First-principles data

Compound	Symmetry	System	Method	Remark	Result
Ca2Au2Cu	Immm	(100) surface, 6.3 Å film	AM05	-	surface energy 1.19 J/m2
CaYPt2	Fm-3m	(110) surface, 12.1 Å film	r²SCAN+SOC	-	work function 3.08 eV
orthorhombic Ca3 Mg1 S4	Cmmm, No. 65	-	r2SCAN	-	energy of formation -2.23 eV/atom
orthorhombic Hf1 S2 Sn1 Te2	Imma, No. 74	Sn_Hf (q = 0), simulation box of 24 atoms	PBEsol	-	largest shift of a host atom 0.088 Å
monoclinic Ag2 Se1 Te2	C2/m, No. 12	(010) surface plane, thickness t = 8.2 Å	TASK	-	work function 4.99 eV
cubic Al1 Cl6 Cs2 Rb1	Fm3̄m, No. 225	Rbᵢ (q = 0), 30-site supercell, all Δμ = 0 relative to the elemental phases	HSE06	-	defect formation energy 1.39 eV
tetragonal Al1 Hf1 Pd6	P4/mmm, No. 123	Zn_Pd (next to 4 Hf and 8 Pd), 1 out of 24	PBEsol	-	density of states within about 0.4 eV of the Fermi level 0.237 states/eV per atom
Ta2WMn	P4/mmm	-	HSE06	-	density of states within about 0.2 eV of the Fermi level 0.456 states/eV per atom; mean Fermi velocity 5.940 10⁵ m/s
hexagonal Al6 Cu1 Li3 Ni2 Zr6	P6̄, No. 174	-	MACE-MPA-0 (machine-learned potential)	-	volume 16.6 Å³/atom
Th3P4-type Hf₃N₄	-	Ti_Hf, 1 out of 12	MS0	doubtful: it includes the strain energy of another functional's geometry	substitution energy 0.82 eV
Cs2PuO2Cl4	C2/m	(001) surface, 17.7 Å film	LDA+U	-	largest spin moment on one atom 1.714 μB
tetragonal Cu1 F1 Sr1 Te1	P4/nmm, No. 129	-	HSE06	-	calculated widest gap near the Fermi level 2.601 eV; calculated gap between filled and empty levels 2.601 eV
monoclinic ordered BaScAuTe₁.₅Se₁.₅	Pm, No. 6	-	r2SCAN	-	energy of formation -1.42 eV/atom
monoclinic ordered InTa₀.₅Nb₀.₅O₄	P2, No. 3	-	r²SCAN+rVV10	-	hole mass (harmonic mean over directions) 1.995 m_e
tetragonal Au2 Ba1 Ga2	P4/nmm, No. 129	Va_Ga (q = 0) (5-fold site), simulation box of 40 atoms	r2SCAN	-	density of states within about 0.4 eV of the Fermi level 0.487 states/eV per atom
WSeTe	C2/m	-	MACE-MPA-0 (machine-learned potential)	doubtful: it includes the strain energy of another functional's geometry	energy of formation -0.33 eV/atom
rhombohedral Hf3 S2 Se1 Te3	R3, No. 146	sheet, 1-layer-thick film	HSEsol	-	calculated band gap 0.45 eV
tetragonal ordered YAs₀.₂Sb₀.₈	I4/mmm, No. 139	-	SevenNet-0 (machine-learned potential)	-	elastic constant C44 13.41 GPa; Poisson's ratio (Hill average) 0.336; longitudinal speed of sound in a polycrystal 4.013 km/s; transverse speed of sound in a polycrystal 1.995 km/s; elastic Debye temperature 216.9 K
chalcopyrite ZnSiP₂	-	Cl_P, 1 out of 16	PET-OMAD-S (machine-learned potential)	-	substitution energy 1.31 eV
rhombohedral Cd1 K2 P2 Rb2	R3m, No. 160	-	r²SCAN+D3(BJ)	-	calculated band gap 1.06 eV
monoclinic Al3 Ni2 Ru2 Ti1	Cm, No. 8	Sc_Ti, 1 out of 4	HISS	-	density of states within about 0.4 eV of the Fermi level 0.261 states/eV per atom
cubic C6 Cr23	Fm3̄m, No. 225	Mn_Cr (3-fold site), 1 out of 23	MS-B86bl	doubtful: the cell isn't fully relaxed	density of states within about 0.4 eV of the Fermi level 0.811 states/eV per atom
1T-TiSe₂	-	Te_Ti, 1 out of 9	r2SCAN	doubtful: the average over energy may be far from the value at the Fermi level itself, and can even change the other way	density of states within about 0.4 eV of the Fermi level 0.245 states/eV per atom
tetragonal Be1 Te4 Zn3	I4̄2m, No. 121	(100) surface plane, thickness t = 6.0 Å	PBEsol	-	ionization energy 5.19 eV